First-principles data

With r²SCAN, we obtain for hydrogen–vacancy complex (one H in V_O) in low-density amorphous InGaZnO4 with ρ = 5.53 g/cm³ (charge state -1, H bonded to Zn (1.75 Å) and In (1.80 Å), closest O 2.67 Å away from H) (remark: a learned potential made the glass; this method's wavenumbers just missed their lab check) a highest hydrogen mode frequency, harmonic of 1610 1/cm and a Bader charge on H of -0.41 e.